Simulation summary

Bi$_2$TiO$_5$ in #36 was studied in DFT (r2SCAN), where its powder SHG coefficient equals 2.77 pm/V, its largest nonlinear optical coefficient d with fundamental and second harmonic polarised in the same direction equals 3.27 pm/V and its Miller's delta equals 0.041 pm/V.
SrYO(BO$_3$) in #62 (at T = 600 K) was studied in DFT (r2SCAN), where its frequency at which the normalised accumulated lattice thermal conductivity reaches 50% equals 65 cm-1 and its frequency at which the normalised accumulated lattice thermal conductivity reaches 90% equals 259 cm-1.
Ag$_2$BiScS$_4$ in #10 was studied in HSE06 + spin-orbit coupling, where its thermopower of the undoped material at 600 K assuming DOS-proportional scattering equals 591 μV/K and its thermopower of the undoped material at 900 K assuming DOS-proportional scattering equals 402 μV/K.
GdMnGe$_2$O$_7$ in #67 was studied in r2SCAN+U, where its root-mean-square displacement of Gd along one axis at 0 K equals 0.030 Å, its root-mean-square displacement of Mn along one axis at 0 K equals 0.040 Å, its root-mean-square displacement of Ge along one axis at 0 K equals 0.035 Å and its root-mean-square displacement of O along one axis at 0 K equals 0.054 Å.
SrMg(SO$_4$)$_2$ in #148 was studied in DFT (r2SCAN), where its vibrational Helmholtz free energy at 50 K equals 92 meV atom⁻¹, its vibrational Helmholtz free energy at 100 K equals 91 meV atom⁻¹, its vibrational Helmholtz free energy at 200 K equals 82 meV atom⁻¹, its vibrational Helmholtz free energy at 298 K equals 67 meV atom⁻¹, its vibrational Helmholtz free energy at 600 K equals -11 meV atom⁻¹ and its vibrational Helmholtz free energy at 1000 K equals -165 meV atom⁻¹.
Nd2O2(O2) in C2/m (at 300 K) was studied in DFT (r2SCAN), where its median mean free path (MFP) of heat-conducting phonons equals 40 nm, its median heat-carrier speed equals 2.9 km/s and its τ$_{median}$ of heat-conducting phonons equals 13 ps.
MgMn2(PO4)2 in P-1 (at 300 K) was studied in r2SCAN+U, where its phonon thermal conductivity in the a direction inside one 100 nm grain equals 3.4 W/mK, its intragrain lattice thermal conductivity along b for a grain size of 100 nm equals 3.3 W/mK and its single-grain lattice thermal conductivity κ$_l$ (c axis, 100 nm grain) equals 2.8 W/mK.
Within DFT (r2SCAN), TbNi2Si2 in I4/mmm, tetragonal is found to have a ρ$_a$(300 K) of 22 μΩ cm and an electrical resistivity along the c axis at 300 K of 12 μΩ cm.
Within r2SCAN+U, BaMnB2O5 in P21/c (at 300 K) is found to have a third- to second-order force ratio F$_3$/F$_2$ in percent at classical thermal displacements of 14, a 4ph percentage of the scattering rate of heat-carrying modes of 7 and a percentage contribution of tunneling to thermal conductivity of 13.
Within DFT (r2SCAN), Ca(N3)2 in Fddd is found to have a frequency of the strongest IR mode of 2181 cm-1, an intensity of the strongest infrared line of 2209 km/mol, a total infrared absorption intensity of 4582 km/mol and a wavenumber of the highest-lying longitudinal polar phonon of 2258 cm-1.
Within hybrid DFT (HSE06), C$_{10}$H$_{14}$CdN$_4$O$_4$ in #2 is found to have an electronic dielectric constant of 2.55, a refractive index n of 1.60, an optical anisotropy Δn of 0.184, a sub-bandgap reflectance of 0.053 and an electronic polarizability α$_e$ of 25.0 Å³ per formula unit.
BaGeSi$_3$O$_9$ in #188 was studied in DFT (r2SCAN) (remark: signs depend on the cell's orientation), where its r$_{22}$ equals -1.14 pm/V.